First-principles data

[r²SCAN] YScF₆ (space group No. 225): a = 8.392 angstrom
[r²SCAN] Hf₄ZrN₅ (space group No. 87), chlorine-on-nitrogen substitution (next to 5 Hf and 1 Zr), dopant: Cl, 20%: a = 7.438 angstrom, c = 4.634 angstrom, mean dopant-site bond length (CN = 6) = 2.522 angstrom, relative change in volume per atom = 10.49 %
[GGA-PBEsol] Mg₃Ag₄In (space group No. 166), lithium-on-silver substitution (14-fold site), site fraction 1/16: a = 4.664 angstrom, c = 22.92 angstrom, mean dopant-site bond length (CN = 14) = 3.038 angstrom, relative change in volume per atom = 0.145 %
[GGA-PBEsol] fcc Pd: a = 3.873 angstrom [observed: a = 3.89 Å (fcc)]